H_i near the HfO2/InP(001) interface with In termination (4.5 Å into the InP from interface 2, the lower cation-terminated (001) face of InP against HfO2, bonded to 1 H at charge +1, bonded to 1 In at charge -1) was studied in HSE (remark: one site in one model; one charge is only metastable; the defect moves or rebonds away from this site; its depth differs with its charge; this method missed its lab check; includes rebonding), where its vertical charge transition level above the InP VBM (charge 0 → +1) equals 0.93 eV, its Franck-Condon shift in the final state of the 0 → +1 charge transition equals 2.20 eV and its mass-weighted distortion ΔQ (+1/0) equals 18.4 amu^½ Å.
H_i near the Al2O3/InP(001) interface with In termination (1.5 Å into the InP from interface 2, the lower cation-terminated (001) face of InP against Al2O3, bonded to 1 P at charge +1, bonded to 2 In at charge -1) was studied in HSE (remark: one site in one model; one charge is only metastable; this method missed its lab check; includes rebonding), where its vertical charge transition level above the InP VBM (charge -1 → 0) equals -0.10 eV, its Franck-Condon shift in the final state of the -1 → 0 charge transition equals 1.66 eV and its mass-weighted distortion ΔQ (0/-1) equals 16.1 amu^½ Å.